Calculated properties

We ran DFT-r2SCAN on La3YSc2O6 (C2/m) and found that its E_f is -3.11 eV per atom.
We ran HISS on the Pd_Lu defect in M'-lutetium tantalate (1 out of 4) and found that its calculated ε(lowest unoccupied) − ε(highest occupied) is 2.413 eV, its total spin magnetic moment of the cell is 1 μ_B and its maximum local spin moment is 0.633 μ_B.
We ran DFT-r2SCAN on the neutral v_N defect in ZnTi3N2 (P63/mmc, No. 194) (48-atom host supercell) and found that its average displacement of first-nearest-neighbor atoms away from the defect site is 0.056 Å and its greatest distance moved by any host atom is 0.059 Å.
We ran DFT-r2SCAN on the Co_Al defect in AlCu2Ti (Fm-3m, No. 225) (1 out of 8) and found that its near-Fermi-level density of states (DOS, window half-width ≈ 0.4 eV) is 0.406 states/eV per atom, its near-EF spin polarization is -5.52 % and its maximum local spin moment is 1.990 μ_B.
When the In_Al defect (site 1 of 3) in Al6Co5Rh (P4/mmm, No. 123) (1 out of 24) is calculated with DFT-r2SCAN, the lattice parameter along the a axis is 2.867 Å, the lattice constant c is 17.16 Å, the average distance from the dopant site to its 8 nearest neighbors is 2.540 Å and the relative change in volume per atom is 1.322 %.
When the Au_Rh defect in GaRhV6 (Pm-3, No. 200) (1 out of 4) is calculated with DFT-r2SCAN, the substitution energy is 1.15 eV.
We ran vdW-DF2 on the neutral v_Os defect in OsLi4H6 (R-3c, No. 167) (44-atom supercell, referenced to the pure elements) (remark: doubtful: it includes the strain energy of another functional's geometry) and found that its ΔEf is 3.83 eV.
When the (10-10) surface of Rh5Co (P-3m1) (4.6 Å film) is calculated with DFT-r2SCAN, the near-Fermi-level density of states (DOS, window half-width ≈ 0.2 eV) is 1.218 states/eV per atom, the near-EF spin polarization is -13.54 % and the maximum local spin moment is 2.240 μ_B.
When a (1 0 0)-oriented surface of Sc5PSe4 (I4/m, No. 87) (8.5 Å slab) is calculated with HSE03 (remark: doubtful: it includes the strain energy of another functional's geometry), the E_surf is 0.87 J m-2.
We ran DFT-PBEsol on Al2GaB2P5 (Imm2, No. 44) and found that its E_f is -0.32 eV per atom.
When a (11-20)-oriented surface of Al2InP2Sb (P3m1, No. 156) (6.1 Å slab) is calculated with DFT-HSE06, the ionization potential is 5.35 eV.
We ran DFT-r2SCAN on Ga2S3 (gallium sesquisulfide) (I41md, No. 109) and found that its lattice parameter along the a axis is 6.778 Å and its lattice constant c is 10.64 Å.
When a (10-10)-oriented surface of In3Rh2Sc3 (P-62m, No. 189) (19.2 Å slab) is calculated with DFT-PBEsol, the E_surf is 1.62 J m-2.
When a (10-11)-oriented surface of LaYO3 (lanthanum yttrium oxide) (P6/mmm, No. 191) (4.0 Å slab) is calculated with DFT-HSE06, the ionization potential is 4.85 eV.
We ran DFT-r2SCAN on Ti2HfBa3O9 (P-3m1, No. 164) and found that its lattice parameter along the a axis is 5.730 Å and its lattice constant c is 7.025 Å.
We ran HISS on a (1 0 0)-oriented surface of MoTa (C2/m, No. 12) (7.9 Å slab) and found that its work function φ is 3.85 eV.
When the Ga_B defect in Mo5B2P (Fmmm, No. 69) (1 out of 8) is calculated with DFT-r2SCAN, the substitution energy is 2.36 eV.
When a (11-20)-oriented surface of AlZn4Pt2Si (P-6m2, No. 187) (8.4 Å slab) is calculated with BLYP, the near-Fermi-level density of states (DOS, window half-width ≈ 0.2 eV) is 0.226 states/eV per atom.
We ran DFT-HSE06 on a (1 0 0)-oriented surface of CrMn2GeN (I4/mcm, No. 140) (7.8 Å slab) and found that its near-Fermi-level density of states (DOS, window half-width ≈ 0.2 eV) is 0.170 states/eV per atom, its near-EF spin polarization is -9.74 % and its maximum local spin moment is 3.364 μ_B.
When the As_Sb defect (site 2 of 3) in SbS (P-3m1, No. 164) (1 out of 24) is calculated with OFR2, the calculated ε(lowest unoccupied) − ε(highest occupied) is 0.000 eV.
When Bi2Si2O7 (C2/m, No. 12) is calculated with DFT-PBEsol, the calculated minimum direct band gap is 2.360 eV.
We ran DFT-r2SCAN on F substituting for N (next to 6 Zr) in HfZr3N4 (P4/mmm) (1 in 16) and found that its near-Fermi-level density of states (DOS, window half-width ≈ 0.4 eV) is 0.343 states/eV per atom.
When TiPtAuCu (I-4m2) is calculated with PET-MAD-S 1.6 (machine-learned potential), the elastic tensor component C44 is 83.52 GPa, the Hill-averaged Poisson ratio is 0.357, the isotropic aggregate VP is 4.154 km s⁻¹, the aggregate shear-wave velocity VS is 1.956 km s⁻¹ and the θD^el is 266.6 K.
When AlBrI2 (Cm, No. 8) is calculated with r2SCAN+D3(BJ), the lattice parameter along the a axis is 13.80 Å, the cell length b is 4.068 Å and the lattice constant c is 6.009 Å.
We ran DFT (LDA) on the (010) surface of Pb4SnSe4Te (Cm) (8.7 Å film) (remark: doubtful: it includes the strain energy of another functional's geometry) and found that its E_surf is 0.44 J m-2.
When the neutral Ir_Ga defect (12-fold site) in Ga5IrZr (P4/mmm, No. 123) (28-atom supercell, referenced to the pure elements) is calculated with DFT-HSE06 (remark: doubtful: it includes the strain energy of another functional's geometry), the ΔEf is -2.25 eV.
We ran DFT-r2SCAN on LiNa3H12Si8O24 (P1, No. 1) and found that its cell volume per atom is 10.6 A^3/atom.
When a (1 0 0)-oriented surface of Mo3WNbTa (P21/m, No. 11) (13.5 Å slab) is calculated with HSEsol (remark: doubtful: it includes the strain energy of another functional's geometry), the E_surf is 3.39 J m-2.
We ran SCAN+rVV10 on a (1 0 1)-oriented surface of Zn4Pt5Mg (P4/mmm, No. 123) (8.5 Å slab) and found that its near-Fermi-level density of states (DOS, window half-width ≈ 0.2 eV) is 0.302 states/eV per atom.
We ran DFT-PBEsol on Cu3Sb (tricopper antimonide) (R-3m, No. 166) (remark: doubtful) and found that its near-Fermi-level density of states (DOS, window half-width ≈ 0.4 eV) is 0.263 states/eV per atom.
When a (1 1 0)-oriented surface of Ru4Zr5Hf (P4/mmm, No. 123) (4.6 Å slab) is calculated with MACE-MPA-0 (machine-learned potential), the E_surf is 1.67 J m-2.
When MoN (molybdenum mononitride) (P31c, No. 159) is calculated with HSE03 (remark: doubtful: the cell isn't fully relaxed), the near-Fermi-level density of states (DOS, window half-width ≈ 0.4 eV) is 0.288 states/eV per atom.